Calculated properties

CsCoIO₆ (P312) by r2SCAN meta-GGA -> separation of the two highest valence bands in the VBM spin channel 0.01 eV
Ra₂BiAmO₆ (C2/m) by r2SCAN meta-GGA -> separation of the two highest valence bands in the VBM spin channel 0.25 eV
Mg₂NbMoO₆ (R3) by r2SCAN+U -> separation of the two highest valence bands in the VBM spin channel 0.01 eV
NiAl₂GeO₆ (R3) by r2SCAN+U -> separation of the two highest valence bands in the VBM spin channel 0.00 eV
K₂FeF₆ (C2/m) by r2SCAN+U -> separation of the two highest valence bands in the VBM spin channel 1.13 eV, splitting between the highest spin-up and highest spin-down valence states 1.03 eV
Tl₂LaCeSe₄ (P2/m) by r2SCAN+rVV10 -> separation of the two highest valence bands in the VBM spin channel 0.60 eV, splitting between the highest spin-up and highest spin-down valence states 0.59 eV
Al₂VS₄ (C2/m) by r2SCAN meta-GGA -> separation of the two highest valence bands in the VBM spin channel 0.12 eV
Fe(BF₄)₃ (P6₃/m) by r2SCAN+U+rVV10 -> separation of the two highest valence bands in the VBM spin channel 0.00 eV